Calculated properties

RPBE run on C diffusion along the Σ11 (113)[1-10] symmetric tilt grain boundary in fcc Ir (remark: the same calculation in r2SCAN missed its lab check) finished: activation energy for diffusion along [1-10] (including any defect formation energy) = 0.95 eV, activation energy for diffusion along [33-2] (including any defect formation energy) = 1.07 eV, change in diffusion activation energy from bulk to boundary (direction of lowest activation energy) = -0.54 eV, lowest grain-boundary diffusion activation energy relative to bulk, including the segregation energy = -1.04 eV